With r2SCAN meta-GGA, we obtain for the (001) surface of SrGa2O4 in P21 a surface energy of 1.1 J m⁻².
With HSE06 hybrid DFT, we obtain for CaFe2O4-type Al2MgO4 a calculated E_g (direct) of 7.18 eV.